Computed values

| crystal | case | theory | remark | result |
|---|---|---|---|---|
| the reaction ZrCl4* + SiCl3* → ZrCl3* + SiCl4* on Si-terminated ZrSi2(021) (axes c < a < b) | - | harmonic transition-state theory on RPBE//rev-vdW-DF2 | close to its periodic image, so may depend on the cell's size; a lower path, on which other bonds change too, may exist; further bonds break past the saddle | log10 k_fwd (s⁻¹ per site, unit coverages) at 200 °C -5.6; log10 k_fwd (s⁻¹ per site, unit coverages) at 300 °C -2.4; log10 k_fwd (s⁻¹ per site, unit coverages) at 400 °C -0.2; log10 of the reverse rate constant in s⁻¹ at 300 °C, per site at unit coverages -0.3 |
| reaction Ir(Me-amd)(CO)2* + O* → Ir(Me-amd)(CO)* + CO2* on Ir(111) precovered with 7.4 O per nm² | 1.61 nm² cell, Me-amd: N,N'-dimethylacetamidinate | harmonic transition-state theory on optB88-vdW//rev-vdW-DF2 | the same calculation in rev-vdW-DF2 missed its lab check on clean surfaces' barriers; the barrier may be too high, as the path starts above the reactants' lowest state; the barrier may be too low, as DFT didn't follow the whole path; DFT didn't follow the whole path; may be too fast, as any rise to the separated fragments isn't counted | log10 k_fwd (s⁻¹ per site, unit coverages) at 200 °C -2.6; log10 k_fwd (s⁻¹ per site, unit coverages) at 300 °C 0.4; log10 k_fwd (s⁻¹ per site, unit coverages) at 400 °C 2.5 |
| surface reaction MoO2Br2_ads → MoOBr2_ads + O_ads on Mo(110) with 23.2 × 10¹⁴ cm⁻² of preadsorbed B | 1.12 nm² cell | harmonic transition-state theory on RPBE//rev-vdW-DF2 | a ligand has nearly left the adsorbed molecule; may be too fast, as any rise to the separated fragments isn't counted | base-10 logarithm of the forward reaction rate constant in s⁻¹ at 200 °C 11.0; base-10 logarithm of the forward reaction rate constant in s⁻¹ at 300 °C 11.3; base-10 logarithm of the forward reaction rate constant in s⁻¹ at 400 °C 11.5 |
| SiH2I2* ⟶ SiHI2* + H* on a 3.4 nm⁻² EtCp-precovered, Si-terminated CoSi2(111) surface | 1.49 nm² cell | harmonic transition-state theory on rev-vdW-DF2 | this method missed its lab check on clean surfaces' barriers; the layer has a lower arrangement that the search missed; the barrier may be too low, as DFT didn't follow the whole path | base-10 logarithm of the forward reaction rate constant in s⁻¹ at 200 °C -4.2; base-10 logarithm of the forward reaction rate constant in s⁻¹ at 300 °C -1.2; base-10 logarithm of the forward reaction rate constant in s⁻¹ at 400 °C 0.9; log10 of the reactive sticking probability at 300 °C, assuming no blocking by the layer -14.4 |